## KMnPuCl₆ (P3̄1c)
hybrid DFT (HSE06) results
theoretical electronic band gap: 3.6 eV

## Sr(HF₂)F (P2₁/c)
DFT (r2SCAN) results
energy offset between the first and second valence bands: 0.00 eV

## CuPd4Se8 (R-3m)
DFT (r2SCAN) results
average volume per atom: 22 Å^3/atom

## Li3Ce3InS8 (R-3m)
DFT (r2SCAN) results
average volume per atom: 23 Å^3/atom